Simulation summary

ZnAlON (I4₁md, no. 109) | r2SCANh | enthalpy of formation: -1.52 eV/atom
Sc₂ZrN₃ (Immm, no. 71) | DFT-r2SCAN | crystal density: 5.33 g/cm3 | energy relative to competing phases: 2 meV/atom | cohesive energy: 6.83 eV/atom | D(EF): 0.19 per eV per atom
Bi₂Ta₃Nb₃S₁₂ (P-62m, no. 189) | DFT-HSE06 (remark: without spin-orbit coupling) | calculated VBM–CBM gap: 0.27 eV
HgGa₂SiAs₄ (I-42m, no. 121), temperature: 300, grain: 50 | Boltzmann equation in PET-MAD, on a structure that the potential relaxed and DFT didn't | mean LTC in 50 nm grains at 300 K from Boltzmann transport calculations using a machine-learned force field: 3.34 W/(m·K)
Ca2(O2)F2 (P-1), (11-2) surface | r2SCAN+rVV10 | surface formation energy: 0.77 J/m^2
Zn₂Ge₂AsP₃ (30-1) surface (C2, no. 5) | DFT-r2SCAN | surface formation energy: 0.87 J/m^2
Y5Sn2Se5 (I4/mmm) | r2SCAN, from the optical spectrum | Drude plasma energy ħω_p: 4.52 eV
Th3P4-type Th₃As₄ | DFT-HSE06 | atomic volume: 24.8 A^3/atom